We ran PBEsol on In₂ZnSiO₄ [C2/m, monoclinic] (+1.5% biaxial strain in the (001) plane) and found that its electronic DOS in a window of about ±0.2 eV centered on the Fermi energy is 0.035 states/eV per atom, its strain energy per atom is 5.194 meV per atom and its mean in-plane normal stress in the tension-positive convention is 4.714 GPa.

We ran r2SCAN on CuAu5 [C2/m] and found that its electronic DOS in a window of about ±0.2 eV centered on the Fermi energy is 0.269 states/eV per atom.

We ran AM05 on Fe₃Si₂ [R-3m, rhombohedral] and found that its electronic DOS in a window of about ±0.2 eV centered on the Fermi energy is 0.771 states/eV per atom, its spin polarization around the Fermi energy is -51.88 % and its largest local magnetic moment (spin contribution) is 1.556 μ_B.

When Ag₅Al [Cmmm, orthorhombic] (on the lattice of Pt5Al) is calculated with PBEsol, the electronic DOS in a window of about ±0.2 eV centered on the Fermi energy is 0.278 states/eV per atom.

We ran HSE06 on Ni2PdCuIn2 [P-6m2] and found that its electronic DOS in a window of about ±0.2 eV centered on the Fermi energy is 0.346 states/eV per atom.

When Cr₃Au [Pm-3n, cubic] is calculated with r2SCAN+rVV10, the electronic DOS in a window of about ±0.2 eV centered on the Fermi energy is 1.074 states/eV per atom.

We ran r2SCAN+rVV10 on PtSnMoS₆ [P3m1, trigonal] and found that its electronic DOS in a window of about ±0.2 eV centered on the Fermi energy is 0.172 states/eV per atom.

We ran r2SCAN on WAg₂Co [Cmcm, orthorhombic] and found that its electronic DOS in a window of about ±0.2 eV centered on the Fermi energy is 0.844 states/eV per atom.

When TiZnAl [P63/mmc] is calculated with LDA (remark: doubtful), the electronic DOS in a window of about ±0.2 eV centered on the Fermi energy is 0.505 states/eV per atom.

When SnMoS₄ [Cm, monoclinic] is calculated with HSE06, the electronic DOS in a window of about ±0.2 eV centered on the Fermi energy is 0.191 states/eV per atom.

When Lu2WMo [P4mm] (-1% biaxial strain in the (100) plane) is calculated with PBEsol, the electronic DOS in a window of about ±0.2 eV centered on the Fermi energy is 0.802 states/eV per atom, the average vF is 3.480 10⁵ m/s, the strain energy per atom is 2.944 meV per atom and the mean in-plane normal stress in the tension-positive convention is -2.127 GPa.

When Y₂Ni₄AlGe₃ [P-4m2, tetragonal] (-1.5% uniaxial strain along [100]) is calculated with r2SCAN+rVV10, the electronic DOS in a window of about ±0.2 eV centered on the Fermi energy is 0.591 states/eV per atom.